Calculated properties

formula, symmetry, functional, result
K₂TiGeS₅, Cmc2₁, r²SCAN+rVV10, minimum Ge–S interatomic distance 2.11 Å; minimum Ti–S interatomic distance 2.16 Å; minimum K–S interatomic distance 3.11 Å
CsVOF₃, Pbam, r²SCAN+U, minimum V–O interatomic distance 1.60 Å; minimum V–F interatomic distance 1.88 Å; minimum Cs–F interatomic distance 3.07 Å
lanthanum palladium copper antimonide (LaPdCuSb₂), P4/nmm, r2SCAN meta-GGA, minimum Cu–Sb interatomic distance 2.52 Å; minimum Pd–Sb interatomic distance 2.70 Å; minimum La–Pd interatomic distance 3.38 Å
Mg-Hf-Pd compound MgHf₅Pd₆, Immm, r2SCAN meta-GGA, minimum Hf–Pd interatomic distance 2.78 Å; minimum Mg–Pd interatomic distance 2.93 Å
TlSrI3, Cmcm, r²SCAN+rVV10, minimum Sr–I interatomic distance 3.23 Å; minimum Tl–I interatomic distance 3.44 Å
Ti-V compound TiV₄, P4₂/mnm, r2SCAN meta-GGA, distance between nearest vanadium atoms 2.38 Å; minimum Ti–V interatomic distance 2.61 Å
rubidium cobalt titanium telluride (RbCoTiTe₃), P2₁/m, r²SCAN+rVV10, minimum Co–Te interatomic distance 2.58 Å; minimum Ti–Te interatomic distance 2.70 Å; minimum Rb–Te interatomic distance 3.55 Å
La-Co-Ga compound La₆Co₃Ga, P2₁/m, r2SCAN meta-GGA, minimum La–Co interatomic distance 2.58 Å; minimum La–Ga interatomic distance 3.19 Å
Mg-Hf-Rh compound MgHf₂Rh₃, P4/mmm, r2SCAN meta-GGA, minimum Hf–Rh interatomic distance 2.72 Å; minimum Mg–Rh interatomic distance 2.81 Å
Y-Pt compound Y₄Pt, I4̄2d, r2SCAN meta-GGA, minimum Y–Pt interatomic distance 2.73 Å
La-Pt-In compound La₂PtIn, Cmcm, r2SCAN meta-GGA, minimum La–Pt interatomic distance 2.95 Å; minimum Pt–In interatomic distance 3.00 Å
copper magnesium zinc oxide (CuMg₆ZnO₈), P4/mmm, r²SCAN+U, minimum Cu–O interatomic distance 2.04 Å; minimum Mg–O interatomic distance 2.04 Å; minimum Zn–O interatomic distance 2.10 Å
barium yttrium zinc oxide (Ba₂Y₂Zn₈O₁₃), Cm, r2SCAN meta-GGA, minimum Zn–O interatomic distance 1.86 Å; minimum Y–O interatomic distance 2.10 Å; minimum Ba–O interatomic distance 2.68 Å
PbTe, P63/mmc, r²SCAN+rVV10, minimum Pb–Te interatomic distance 3.27 Å
copper scandium chloride (CuSc₇Cl₁₂), R3̄, r2SCAN meta-GGA, minimum Cu–Sc interatomic distance 2.47 Å; minimum Sc–Cl interatomic distance 2.57 Å
indium neptunium oxide (In₂NpO₆), P4₂/mnm, r²SCAN+U, minimum Np–O interatomic distance 2.07 Å; minimum In–O interatomic distance 2.14 Å